At the PBEsol level, the (010) surface of W2Mo [Fmmm] (11.1 Å film) shows a surface energy per unit area of 3.44 J/m^2. According to PET-MAD-S 1.6 (machine-learned potential), Pb2Si4C5Ge [Pm] has a ΔHf of 0.50 eV/atom. At the PBEsol level, a Si-on-Al substitution (SiAl) (next to 2 P and 2 Sb) in Al3PSb2 [Imm2] (16.7% Si-doped) shows a lattice constant a of 4.356 Å, a cell length b of 12.40 Å, a c lattice constant of 5.680 Å, a mean distance between the dopant and its 4 nearest neighbours of 2.494 Å and a ΔV_atom/V_atom of -1.665 %. At the PBEsol level, an Au-on-Ni substitution (AuNi) in rutile NiF2 (substituted fraction x = 1/8) (remark: not the ground state) shows a lattice constant a of 4.656 Å, a c lattice constant of 3.162 Å, a mean distance between the dopant and its 6 nearest neighbours of 2.207 Å and a ΔV_atom/V_atom of 4.551 %. At the PBEsol level, a neutral Si-site vacancy (VSi) (3-fold site) in iron platinum silicide FePtSi4 [R-3m] (24-atom supercell, referenced to the pure elements) shows an E_f of 2.38 eV. At the SevenNet-l3i5 (machine-learned potential) level, a neutral Ga vacancy (site 4 of 4) in Ga2PAs [P2] (32-atom cell, from the pure elements) shows an E_f of 2.59 eV. At the LDA level, the (110) facet of ordered Zr0.5Hf0.5N [P4/mmm] (4.5 Å slab) shows a workfunction of 2.43 eV. At the SevenNet-l3i5 (machine-learned potential) level, Fe6Co3PdNi2 intermetallic [Cmmm] shows a bulk elastic modulus of 205 GPa. According to MACE-MPA-0 (machine-learned potential), a neutral Ge-on-Mg antisite defect (GeMg) in MgGeO3 [C2/m] (30-atom supercell, referenced to the pure elements) has an E_f of 4.15 eV. At the PBE level, the scandium indium aluminum oxide ScInAl2O6 [R3] shows a density ρ of 4.849 g cm⁻³, a nearest-neighbor distance averaged over all atoms of 1.983 Å, a lattice constant a of 5.170 Å, a c lattice constant of 13.74 Å, an average nearest-neighbor distance around Sc (CN = 6) of 2.121 Å and an average nearest-neighbor distance around In (CN = 6) of 2.203 Å. According to PBE, a neutral Sb-site vacancy (VSb) (next to 4 Al) in gallium aluminum antimonide GaAl2Sb3 [P3m1] (24-atom supercell, referenced to the pure elements) has an E_f of 3.24 eV. At the PBE level, the (10-10) facet of LiAg3 intermetallic [P6_3/mmc] (9.8 Å slab) (remark: doubtful: it includes the strain energy of another functional's geometry) shows a surface energy per unit area of 0.74 J/m^2. According to PBEsol, the (110) surface of RuIrZnSn [P4mm] (4.4 Å film) has a computed VBM–CBM gap of 0.00 eV. At the MACE-MPA-0 (machine-learned potential) level, ordered Cd0.25Zn0.75O [Pm] shows a ΔHf of -1.44 eV/atom. According to r2SCAN+rVV10, a 2D form of LaYGeI2 [R3m] (1-layer) (remark: doubtful) has a VBM depth below vacuum of 4.78 eV. At the PBE+D3(BJ) level, a 2D form of 1T-PtSe2 [P-3m1] (number of layers: 5) shows a nearest-neighbor distance averaged over all atoms of 2.523 Å, a thickness t measured between outermost atomic centres of 22.05 Å and a mean interlayer d-spacing of 4.862 Å.